formula  case  theory  remark  result
amorphous In2O3  In atom (bonded to 6 O at 2.06 to 2.33 Å), defect-free, quenched sample 5  HSE06 on r2SCAN geometries  such values missed their lab check, which had only other elements; a learned potential made the glass  ¹¹⁵In quadrupolar coupling constant C_Q -192 MHz
amorphous In-Ga-Zn oxide (In:Ga:Zn = 3:1:1)  In atom (bonded to 6 O at 2.05 to 2.46 Å), defect-free, quenched sample 5  r2SCAN  such values missed their lab check, which had only other elements; a learned potential made the glass  ¹¹⁵In quadrupolar coupling constant C_Q -342 MHz; asymmetry η$_Q$ of the quadrupole coupling tensor 0.68
amorphous mixed oxide of indium, gallium and zinc in the atomic proportions 5:1:6  In atom (bonded to 6 O; 3.96 Å from the defect) at interstitial H (charge +1; as a hydroxyl; nearest metals In at 2.6 Å, In at 2.7 Å, In at 2.7 Å, Zn at 2.9 Å and Ga at 2.9 Å)  LAK on r2SCAN geometries  such values missed their lab check, which had only other elements; a learned potential made the glass; includes a lasting rearrangement of the glass  ¹¹⁵In quadrupolar coupling constant C_Q -117 MHz
amorphous In-Zn oxide (In:Zn = 5:1)  In atom (neighbours O at 2.10, 2.16, 2.17, 2.19 and 2.63 Å; H at 1.77 Å; nearest metal Zn at 3.24 Å; 1.77 Å from the defect) at interstitial H (charge -1; as H on metal; nearest metals In at 1.8 Å, Zn at 1.9 Å, In at 2.8 Å, Zn at 2.9 Å and In at 2.9 Å)  HSE06 on r2SCAN geometries  such values missed their lab check, which had only other elements; a learned potential made the glass; usually not the lowest form at this charge  ¹¹⁵In quadrupolar coupling constant C_Q -280 MHz; asymmetry η$_Q$ of the quadrupole coupling tensor 0.68
amorphous mixed oxide of indium, gallium and zinc in the atomic proportions 10:1:1  In atom (bonded to 5 O; to 6 O without the defect; 2.48 Å from the defect) at an O vacancy (charge 0; the missing O was bonded to 4 In; nearest metals In at 1.7 Å, In at 2.0 Å, In at 2.5 Å, In at 2.9 Å and Zn at 3.7 Å)  LAK on r2SCAN geometries  such values missed their lab check, which had only other elements; a learned potential made the glass  ¹¹⁵In quadrupolar coupling constant C_Q 311 MHz
amorphous mixed oxide of indium, gallium and zinc in the atomic proportions 2:1:1  In atom (bonded to 5 O; to 4 O without the defect; 3.99 Å from the defect) at an O vacancy with one H 2.6 Å away (charge -1; as H on metal; the missing O was bonded to 2 In and 2 Zn; the metals nearest to the vacant site are Zn at 1.6 Å, In at 1.9 Å, In at 2.1 Å, Zn at 2.5 Å and Zn at 3.5 Å)  LAK on r2SCAN geometries  such values missed their lab check, which had only other elements; a learned potential made the glass; metals trap two of the electrons, and in HSE06 such forms are almost never as stable as charge +1  ¹¹⁵In quadrupolar coupling constant C_Q 238 MHz
a-InGaZnO$_4$ obtained at a quenching rate of 3 K ps⁻¹  In atom (bonded to 6 O; 3.01 Å from the defect) at interstitial H (charge +1; as a hydroxyl; nearest metals Zn at 2.3 Å, Zn at 2.4 Å, Zn at 2.5 Å, Ga at 2.6 Å and In at 2.9 Å)  LAK on r2SCAN geometries  such values missed their lab check, which had only other elements; a learned potential made the glass; includes a lasting rearrangement of the glass  ¹¹⁵In quadrupolar coupling constant C_Q 176 MHz
amorphous mixed oxide of indium, gallium and zinc in the atomic proportions 1:2:1  In atom (bonded to 5 O; 3.80 Å from the defect) at an O vacancy holding two H (charge 0; as two H on metals; the missing O was bonded to 2 Ga and 1 Zn; nearest metals Zn at 1.7 Å, Ga at 1.9 Å, Ga at 2.1 Å, Ga at 3.1 Å and Zn at 3.3 Å)  HSE06 on r2SCAN geometries  such values missed their lab check, which had only other elements; a learned potential made the glass  ¹¹⁵In quadrupolar coupling constant C_Q 122 MHz
amorphous In-Ga-Zn oxide (In:Ga:Zn = 3:2:1)  In atom (bonded to 6 O; 3.61 Å from the defect) at an O vacancy (charge +2; the missing O was bonded to 1 In, 1 Ga and 2 Zn; nearest metals Ga at 2.3 Å, Zn at 2.3 Å, Zn at 2.5 Å, In at 2.6 Å and Zn at 3.1 Å)  r2SCAN  such values missed their lab check, which had only other elements; a learned potential made the glass  ¹¹⁵In quadrupolar coupling constant C_Q -193 MHz; asymmetry η$_Q$ of the quadrupole coupling tensor 0.71
a-In-Zn-O (cation ratio In:Zn = 2:1)  In atom (bonded to 5 O at 2.05 to 2.31 Å), quenched sample no. 8, free of defects  r2SCAN  such values missed their lab check, which had only other elements; a learned potential made the glass  ¹¹⁵In quadrupolar coupling constant C_Q 241 MHz; asymmetry η$_Q$ of the quadrupole coupling tensor 0.54
amorphous mixed oxide of indium, gallium and zinc in the atomic proportions 4:1:1  In atom (with a share of the trapped electrons; neighbours O at 2.09, 2.13 and 2.16 Å; nearest metal In at 2.85 Å; 2.69 Å from the defect) at interstitial H (charge -1; as a hydroxyl; nearest metals Ga at 2.4 Å, In at 2.7 Å, In at 2.7 Å, In at 2.9 Å and In at 3.1 Å)  LAK on r2SCAN geometries  such values missed their lab check, which had only other elements; a learned potential made the glass; metals trap two of the electrons, and in HSE06 such forms are almost never as stable as charge +1; includes a lasting rearrangement of the glass  ¹¹⁵In quadrupolar coupling constant C_Q -325 MHz; asymmetry η$_Q$ of the quadrupole coupling tensor 0.55
a-In-Ga-O (cation ratio In:Ga = 1:2)  In atom (bonded to 6 O; 3.77 Å from the defect) at an O vacancy holding one H (charge +1; as H on metal; the missing O was bonded to 1 In and 3 Ga; nearest metals Ga at 1.9 Å, Ga at 1.9 Å, Ga at 2.4 Å, In at 2.7 Å and Ga at 3.2 Å)  r2SCAN  such values missed their lab check, which had only other elements; a learned potential made the glass  ¹¹⁵In quadrupolar coupling constant C_Q -108 MHz; asymmetry η$_Q$ of the quadrupole coupling tensor 0.78